Computed values

ScTaO4 (I-4m2) by DFT (r2SCAN) -> slope of wavenumber versus pressure for the highest mode at the Brillouin zone centre 2.73 cm⁻¹ per GPa, mode Grüneisen parameter of the highest-frequency zone-center phonon 0.69, Raman pressure coefficient ∂ω/∂p (highest-frequency Raman line) 2.73 cm⁻¹ per GPa, smallest zone-centre mode Grüneisen parameter γi (ω > 50 cm⁻¹) -1.85, bulk modulus under hydrostatic pressure 173 GPa, maximum phonon frequency ω_max at the Gamma point (no NAC) 685 cm^-1
KLiHgS₂ (P3m1) by DFT (r2SCAN) -> average volume per atom 24 Å³ per atom
RbGeICl₂ (Cm) by r2SCAN+rVV10 -> εs 16
Zr2AlC MAX phase (P63/mmc) by DFT (r2SCAN) -> solar absorptance of a flat surface 50 %, LSPR quality factor −ε′/ε″ (λ = 633 nm) 0.00, reflectance at 633 nm 45 %, daylight transmittance at a film thickness of 10 nm 34 %, polarised reflectance contrast ΔR at 633 nm 6 points
ThRh₂Ge₂ (I4/mmm) by DFT (r2SCAN) -> magnetic moment 0.0 μB per atom
SbPSe₃ (R3m) by r2SCAN+rVV10 -> formation enthalpy -0.1 eV/atom
Rb₂BaSnF₆ (R3) by DFT (r2SCAN) -> theoretical density 4.34 g/cm^3, cohesive energy Ec 4.29 eV/atom
AcHO (P4₂/mmc) by r2SCAN+D4 -> formation enthalpy -2.4 eV/atom
K₂NbSbO₆ (I4/mmm) by DFT (r2SCAN) -> formation enthalpy -2.3 eV/atom
Ca4Ga3Al3O13 (P-43n) by DFT (r2SCAN) -> maximum thickness-extensional electromechanical coupling k_t² 1.2 %, piezoelectric charge coefficient d33 along the direction of its maximum 4.6 pC/N, maximum longitudinal piezoelectric stress coefficient 0.32 C/m², max. clamped-film piezoelectric constant e31,f 0.33 C/m², g33,max 75.3 mV m/N, largest ratio of the squared effective piezoelectric coefficient e31,f to the absolute permittivity 1.9 GPa
TaOF3 (Imm2) by r2SCAN+rVV10 -> lowest optical phonon frequency -37 cm^-1, wavenumber of the highest vibrational mode at the Brillouin zone center with TO–LO splitting 960 cm^-1
TiSn (P6/mmm) by DFT (r2SCAN) -> average volume per atom 23 Å³ per atom